DFT-r2SCAN predicts that a (10-11)-oriented surface of Ir<sub>2</sub>Cu<sub>3</sub> (#166) (4.6 Å thick) has a D(E) averaged from about 0.2 eV below to about 0.2 eV above E<sub>F</sub> of 1.006 states/eV per atom.